First-principles data

With r²SCAN on r²SCAN+rVV10 geometries, we obtain for a surface Ti atom (bonded to 5 O, and to O of the adsorbate; 0.6 Å below the adsorbate-free surface's top heavy atom) beside intact adsorbed AlMe2(OiPr) on clean (101) face of TiO<sub>2</sub> in the anatase structure (at a coverage of 0.86/nm²) (remark: less sure, as electrons probably drifted into a level that the hole pulls down) a Bader atomic charge q(Ti) in the core-hole final state, hole charge counted of 2.09 e.